First-principles data

Si$_{0.5}$Ge$_{0.5}$(100)(2×1) with two F per dimer (one on each atom), etch step (*Ge)(*Si)SiF2 + H(g) → (*Ge)SiHF2 + *Si• (H• breaking the Si-Si back bond; once the site has reacted with 1 F2), at a site with one Si that starts bonded to F at 1.59, F at 1.59, Si at 2.34 and Ge at 2.38 Å, whose 2.34 Å bond breaks, 1.22 nm² cell / HSE06-D3(BJ)//r²SCAN+rVV10 (remark: its k-points omit Γ, so the gap may be too wide; one random arrangement of the alloy) / calculated gap between the highest occupied and lowest unoccupied levels of the thin slab before reaction, including surface states 1.90 eV / energy of the highest occupied state of the initial slab, referenced to vacuum -7.38 eV / energy of the lowest unoccupied state of the initial slab, referenced to vacuum -5.48 eV / calculated HOMO–LUMO gap of the thin slab with the reaction products adsorbed, including surface states 1.12 eV
Y$_3$Al$_5$O$_{12}$ garnet, Ni incorporated on the Y sublattice / DD-RSH-CAM (remark: this charge state isn't settled) / nearest-neighbour Ni–O distance, charge state +5 1.87 Å / Ni off-site displacement, q = +5 0.78 Å / nearest-neighbour Ni–O distance, charge state +4 1.93 Å / Ni off-site displacement, q = +4 0.71 Å
ordered Hf$_{0.5}$Zr$_{0.5}$O$_2$ (#7), N interstitial, total spin moment of 0 μB in the +1 charge state and 1 μB in the 0 charge state / HSE06 + one-dimensional multiphonon theory (remark: one vibration describes it poorly; from an extrapolated curve; other routes probably dominate; such values missed their lab check badly, and real capture can be far faster) / σ$_n$(T = 300 K) for direct multiphonon capture of an electron at a defect of charge +1 4.8e-16 cm² / σ$_n$(T = 150 K) for direct multiphonon capture of an electron at a defect of charge +1 7.5e-16 cm² / σ$_n$(T = 450 K) for direct multiphonon capture of an electron at a defect of charge +1 3.9e-16 cm² / electron capture coefficient C$_n$ at 300 K by direct multiphonon capture, initial charge state +1 4.1e-09 cm³/s / apparent activation energy for thermally activated electron capture, from σ$_n$(T) near 300 K, capture at charge +1 -0.01 eV
NbN (Fm-3m), in shear on (110) along [001], other stresses relaxed / DFT-r2SCAN (remark: not checked against measurements; in r2SCAN the structure is unstable, or nearly so, even before it's strained; another distortion may set in much earlier; earlier instabilities weren't tested; the crystal gives way abruptly) / γ$_{eng}$ at τ$_{peak}$ 48.1 %
AlCp adsorbed on Al/Ru-terminated RuAl(110) / r²SCAN+rVV10//rev-vdW-DF2 (remark: the same calculation in rev-vdW-DF2 missed its lab check; an adsorbate's ring lies on the surface, and has nearly left its metal; the slab's lower magnetic state isn't used) / formation energy (against AlCp(g)) -3.33 eV / formation energy, ΔE$_{form}$, using solid Al, CH$_4$ gas and H$_2$ gas as references 4.42 eV
aqueous [NiBr2(H2O)4], octahedral, triplet / ωB97M-V/SMD//B3LYP-D4 with no outer waters / Ni-Br bond order (Wiberg) 0.28 / minimum Ni–water Wiberg bond order 0.14 / highest WBI among the Ni–H2O bonds 0.16
the reaction HCOOH* → HCOO* + H* on Mo(110) precovered with 2.9 (CH3)3CN per nm², 1.75 nm² cell / RPBE//rev-vdW-DF2 (remark: any barrier to entering the layer is left out) / E$_{TS}$ − E(gas-phase reactant) 0.54 eV
post-reaction complex of the ligand exchange TaF$_5$ + In(CH$_3$)$_3$ → Ta(CH$_3$)F$_4$ + In(CH$_3$)$_2$F in the gas phase, multiplicity = 1 / ωB97X-D3(BJ) / In-F internuclear distance for the bond formed in going from reactants to products 2.20 Å / Mayer bond order of the new In–F bond made by the reaction 0.27
monoclinic HfO$_2$ (#14), Ti–Zr complex (Ti$_\text{Hf}$–Zr$_\text{Hf}$), charge -2, spin 1, about C1 symmetry, nucleus: O with 1 Zr at 1.96 Å, 1 Hf at 2.05 Å and 1 Ti at 2.14 Å, 2.14 Å from the atom with the most spin / DFT-HSE06 / ¹⁷O A-tensor eigenvalue of smallest magnitude 3.10 MHz / oxygen-17 hyperfine interaction tensor eigenvalue with the middle absolute value 3.54 MHz / oxygen-17 hyperfine interaction tensor eigenvalue farthest from zero 4.09 MHz / core spin-polarisation contribution to A$_{iso}$(¹⁷O) -0.19 MHz
NH$_2$/NH-terminated β-Si$_3$N$_4$(10$\bar{1}$0) (4.5 NH$_2$/nm², 4.5 NH/nm²), etch step (*N)SiF3 + HF(g) + H2O(g) → *NH + H2O(g) + SiF4(g) (HF breaking the last Si-N back bond, with H2O as the proton's relay; once the site has reacted with 2 HF; the site also has a dative bond to *NH2), simulation box with 1.32 nm² in-plane area / r²SCAN+rVV10 / zero-point energy correction to the barrier relative to the adsorbed reactant -0.06 eV / ΔZPE (separated reactants → TS) 0.10 eV / ZPVE correction to ΔE$_{coads}$ of the two molecules in the pre-reaction state 0.16 eV / zero-point vibrational energy (ZPVE) correction to the reaction energy, with reactants and products at infinite separation 0.04 eV
monoclinic ZrO2 (P21/c), Os on Zr's site, charge +3, spin 1/2, about C1 symmetry, nucleus: O with 1 Os at 1.94 Å and 3 Zr at 2.25 to 2.41 Å, 1.94 Å from the atom with the most spin / DFT-HSE06 / ¹⁷O A-tensor eigenvalue of smallest magnitude 4.28 MHz / oxygen-17 hyperfine interaction tensor eigenvalue with the middle absolute value 9.36 MHz / oxygen-17 hyperfine interaction tensor eigenvalue farthest from zero -24.3 MHz / core spin-polarisation contribution to A$_{iso}$(¹⁷O) 5.80 MHz
gaseous SiH3(dmp), name: (3-dimethylaminopropyl)silane / G0W0@ωB97X-D3(BJ)//ωB97X-D3(BJ) / ionisation energy of occupied level 13, counted from the highest, degenerate levels grouped 16.4 eV / ionisation energy of occupied level 14, counted from the highest, degenerate levels grouped 17.2 eV / ionisation energy of occupied level 15, counted from the highest, degenerate levels grouped 19.1 eV
the reactant complex of the gas-phase abstraction Cu(Me-amd) + CH3 → Cu(CH3NC(CH3)NCH2) + CH4, doublet; Me-amd: N,N'-dimethylacetamidinate / ωB97X-D3(BJ) / C-H bond length (bond that breaks during the reaction) 1.10 Å / C-H MBO (bond broken on reaction) 0.96 / C-H internuclear distance for the bond formed in going from reactants to products 3.60 Å / Mayer bond order of the new C–H bond made by the reaction 0.00
amorphous gallium zinc oxide with an atomic Ga:Zn ratio of 1:1, Zn atom (neighbours O at 1.95, 1.96, 2.00 and 2.05 Å; nearest metal Zn at 3.04 Å), quenched structure 5, no defects / LAK ΔSCF on r²SCAN geometries (remark: not checked against measurements; a learned potential made the glass) / Zn 2p core-level binding energy shift relative to the Zn average in the defect-free film -0.09 eV
Si-N bond scission by aqueous H$_3$PO$_4$ in Si(NH$_2$)$_2$(OH)-NHSiH$_3$ (a model cluster for Si3N4), microsolvated with 1 extra H2O, 1 mol·L⁻¹ etchant, associative (via adduct) / ωB97M-V/SMD//B3LYP-D4 (remark: this method missed its lab check; probably overstates the barrier, as another protonated group would leave first; ωB97M-V's Si-N barriers are far below those from measured etch rates) / effective activation Gibbs energy at 25 °C (maximum rise above the lowest preceding minimum, reactants included) 40.7 kJ mol⁻¹ / log10 k (Eyring, per bond, k in s⁻¹, 25 °C, 1 M etchant) 5.7
orthorhombic antipolar Hf$_{0.5}$Zr$_{0.5}$O$_2$ (space group No. 61, Pbca) containing scandium on 3.12% and phosphorus on 3.12% of its cation sites, unstressed, disorder represented by a single Hf$_{15}$Zr$_{15}$ScPO$_{64}$ quasirandom cell / r²SCAN+rVV10 / effective coordination number (ECN) of Sc 6.8 / average first-shell bond length of Sc 2.162 Å / effective coordination number (ECN) of Hf 6.7 / average first-shell bond length of Hf 2.130 Å / effective coordination number (ECN) of Zr 6.6 / average first-shell bond length of Zr 2.141 Å